Simulation summary

Al self-diffusion along the Σ19 (331)[1-10] symmetric tilt grain boundary in fcc Al
functional: PBEsol
remark: the same calculation in r2SCAN missed its lab check
VFE of Al: 0.57 eV
SIA formation energy of Al: 0.39 eV